First-principles data

HSE06 gives Mg on Hf's site next to Ti on Hf's site in monoclinic HfO2 in P21/c (in its lowest form at each charge) (remark: the pair may not be bound; not checked against measurements) a charge-state transition level (2-/3-) referenced to the VBM of 4.35 eV, a ∂(ε(-2/-3) − E_VBM)/∂P of 28 meV/GPa and a rate of change with pressure of EC − ET for the (-2/-3) level of -27 meV/GPa.

DD-RSH-CAM gives a gold substitutional on magnesium in ordered Mg₀.₅Zn₀.₅Se in P4̄m2 (ordered alloy) (remark: spin-orbit coupling matters here, and is left out; less sure for a partly filled d or f shell; a lower state may be missing; this method missed its lab check) a charge-state transition level (+/0) referenced to the VBM of 0.67 eV, a charge-state transition level (+/0) under the CBM of 3.08 eV, a charge-state transition level (0/-) referenced to the VBM of 1.39 eV and a charge-state transition level (0/-) under the CBM of 2.36 eV.

DD-r²SCAN predicts that a tantalum interstitial in sapphire (aluminium oxide) (lowest formation energy configuration for each q) (remark: the same atoms are lower as another defect; a doubtful state; not checked against measurements) has a charge-state transition level (4+/3+) referenced to the VBM of 5.09 eV, a ∂(ε(+4/+3) − E_VBM)/∂P of 3 meV/GPa and a rate of change with pressure of EC − ET for the (+4/+3) level of 47 meV/GPa.

HSE06 predicts that P on O's site in beta-Ga2O3 in C2/m (on the O site with 3 Ga neighbours at a mean 1.91 Å, net spin 1 μB at charge 0 and 0 μB at charge -1) (remark: one charge is never the lowest (negative U)) has a charge-state transition level (0/-) referenced to the VBM of 2.76 eV and a charge-state transition level (0/-) under the CBM of 1.45 eV.

HSE06 gives a rhenium substitutional on silicon in zircon-type ZrSiO₄ (remark: spin-orbit coupling matters here, and is left out; less sure for a partly filled d or f shell; an unsure finite-size correction; the carriers may be the host's own; a charge may not be stable; the host's gap may be too narrow) a charge-state transition level (3-/5-) referenced to the VBM of 5.80 eV and a charge-state transition level (3-/5-) under the CBM of 0.65 eV.

HSE06 predicts that a tin substitutional on tellurium in Bi₃SbTe₆ in R3̄m (ordered alloy, Wyckoff position 6c coordinated by 3 Bi atoms at 3.07 Å on average) (remark: spin-orbit coupling matters here, and is left out; this method missed its lab check) has a charge-state transition level (0/2-) referenced to the VBM of 0.31 eV and a charge-state transition level (0/2-) under the CBM of 0.41 eV.

HISS predicts that a platinum substitutional on zirconium in m-zirconium oxide (μ_tot(q = -1) = 1 μB, μ_tot(q = -2) = 0 μB, q = -2 in a metastable atomic configuration) (remark: one charge is never the lowest (negative U); this method missed its lab check) has a charge-state transition level (-/2-) referenced to the VBM of 4.42 eV and a charge-state transition level (-/2-) under the CBM of 1.72 eV.

r²SCAN with HSE06 band edges gives interstitial Mn in MgZn7Se8 in F-43m (an ordered alloy) (remark: a lower state may be missing; less sure for a partly filled d or f shell; the host's gap may be too narrow) a charge-state transition level (2+/+) referenced to the VBM of 1.82 eV and a charge-state transition level (2+/+) under the CBM of 0.68 eV.

HSE06 gives the gallium vacancy complexed with a sulfur substitutional on nitrogen in wurtzite gallium mononitride in P6₃mc (net magnetization 2 μB (q = 0), 1 μB (q = -1)) a charge-state transition level (0/-) referenced to the VBM of 1.51 eV and a charge-state transition level (0/-) under the CBM of 1.70 eV.

r²SCAN gives a hydrogen interstitial complexed with a fluorine substitutional on oxygen in ordered Hf₀.₅Zr₀.₅O₂ in Pc (O site, CN = 1 Hf + 2 Zr, ⟨d⟩ = 2.11 Å, M = 0 μB (q = +2) and 1 μB (q = +1)) (remark: one charge is never the lowest (negative U); the pair isn't bound at some charges; this method missed its lab check) a charge-state transition level (2+/+) referenced to the VBM of 4.30 eV and a charge-state transition level (2+/+) under the CBM of 0.16 eV.

HSE06 predicts that a nitrogen-on-oxygen antisite defect in disilicon dinitride oxide (Si₂N₂O) in Cmc2₁ (net magnetization 1 μB (q = 0), 0 μB (q = -1)) has a charge-state transition level (0/-) referenced to the VBM of 2.10 eV and a charge-state transition level (0/-) under the CBM of 4.50 eV.

HSE06 gives an iron substitutional on lanthanum in hexagonal lanthanum(III) oxide (net magnetization 7 μB (q = +2), 6 μB (q = +1)) (remark: the host itself traps this carrier about as well) a charge-state transition level (2+/+) referenced to the VBM of 0.63 eV and a charge-state transition level (2+/+) under the CBM of 4.61 eV.

DD-RSH-CAM predicts that a niobium substitutional on gallium in ordered Ga₀.₈₇₅Al₀.₁₂₅As in F4̄3m (ordered alloy, Wyckoff position 4a, coordinated by 4 As at an average distance of 2.46 Å) (remark: spin-orbit coupling matters here, and is left out; less sure for a partly filled d or f shell) has a charge-state transition level (+/0) referenced to the VBM of 0.34 eV and a charge-state transition level (+/0) under the CBM of 1.36 eV.

HISS gives a phosphorus substitutional on selenium in zincblende zinc monoselenide (net magnetization 0 μB (q = +1), 1 μB (q = 0)) (remark: this method missed its lab check) a charge-state transition level (+/0) referenced to the VBM of 0.43 eV and a charge-state transition level (+/0) under the CBM of 2.43 eV.

HSE06 predicts that interstitial Al in α-MoO3 in Pnma (remark: a lower state may be missing; the host's gap is unsure; this method missed its lab check) has a charge-state transition level (3+/2+) referenced to the VBM of 2.20 eV and a charge-state transition level (3+/2+) under the CBM of 1.32 eV.

r²SCAN with HSE06 band edges gives Li on Ge's site in α-quartz GeO2 in P3121 (remark: the host's gap may be too narrow; the carriers probably lie mostly on the host's atoms) a charge-state transition level (2+/+) referenced to the VBM of 1.96 eV, a charge-state transition level (2+/+) under the CBM of 3.52 eV, a charge-state transition level (+/0) referenced to the VBM of 2.39 eV, a charge-state transition level (+/0) under the CBM of 3.09 eV, a charge-state transition level (0/-) referenced to the VBM of 2.66 eV and a charge-state transition level (0/-) under the CBM of 2.83 eV.

HSE06 predicts that an argon interstitial in monoclinic arsenic(III) selenide in P2₁/c (remark: the carriers may be the host's own; a lower state may be missing; the guest may have taken a host atom's site; this method missed its lab check) has a charge-state transition level (2+/0) referenced to the VBM of 0.37 eV and a charge-state transition level (2+/0) under the CBM of 1.67 eV.

r²SCAN gives a magnesium substitutional on silicon complexed with a gallium substitutional on silicon in α-quartz silicon(IV) oxide (lowest formation energy configuration for each q) (remark: not checked against measurements) a charge-state transition level (0/-) referenced to the VBM of 1.72 eV.

HSE06 gives an aluminum substitutional on silicon complexed with an aluminum substitutional on silicon in beta-trisilicon tetranitride (lowest formation energy configuration for each q) (remark: the pair may not be bound; its two charges lie on unlike sites or axes; not checked against measurements) a charge-state transition level (-/2-) referenced to the VBM of 1.59 eV, a ∂(ε(-1/-2) − E_VBM)/∂P of 0 meV/GPa and a rate of change with pressure of EC − ET for the (-1/-2) level of 13 meV/GPa.

HSE06 predicts that Mn on Sn's site in rutile SnO2 in P42/mnm (net spin 3 μB at charge 0 and 4 μB at charge -1) has a charge-state transition level (0/-) referenced to the VBM of 2.37 eV and a charge-state transition level (0/-) under the CBM of 0.50 eV.

HSE06 predicts that Zn on S's site in free-standing monolayer 2H-MoS2 (remark: such values missed their lab check) has a charge-state transition level (+/0) referenced to the VBM of 0.40 eV, a charge-state transition level (+/0) under the CBM of 1.82 eV, a Fermi-level position of the +1/0 charge-state transition, with the vacuum level as zero of -5.97 eV, a charge-state transition level (0/-) referenced to the VBM of 1.80 eV, a charge-state transition level (0/-) under the CBM of 0.42 eV and a Fermi-level position of the 0/-1 charge-state transition, with the vacuum level as zero of -4.58 eV.

HSE06 predicts that a lithium substitutional on titanium in cubic perovskite strontium titanium oxide (remark: the host's gap is unsure) has a charge-state transition level (+/0) referenced to the VBM of 0.81 eV and a charge-state transition level (+/0) under the CBM of 2.52 eV.

DD-r²SCAN predicts that the silicon vacancy complexed with a germanium substitutional on silicon in 4H-carborundum (both on k sites of Si, spin moment 2 μB in charge state -2 and 1 μB in charge state -3) (remark: the spin is unsure; the pair isn't bound at some charges) has a charge-state transition level (2-/3-) referenced to the VBM of 2.86 eV and a charge-state transition level (2-/3-) under the CBM of 0.64 eV.

r²SCAN gives a zirconium substitutional on aluminum complexed with an oxygen substitutional on nitrogen in wurtzite aluminium nitride in P6₃mc (lowest formation energy configuration for each q) (remark: the spin is unsure; not checked against measurements) a charge-state transition level (0/-) referenced to the VBM of 4.18 eV, a ∂(ε(0/-1) − E_VBM)/∂P of 27 meV/GPa and a rate of change with pressure of EC − ET for the (0/-1) level of 15 meV/GPa.